## In-Ga-Zn oxide (amorphous, 1:1:2 metal atomic ratio), O atom (bonded to 2 In, 1 Ga and 1 Zn; 3.72 Å from the defect) at interstitial H (charge +1; as a hydroxyl; nearest metals Zn at 2.3 Å, In at 2.5 Å, Zn at 2.6 Å, In at 2.7 Å and Zn at 3.2 Å)
HSE06 on r2SCAN geometries results
remark: such values missed their lab check; a learned potential made the glass
oxygen-17 quadrupolar coupling C_Q: 2.91 MHz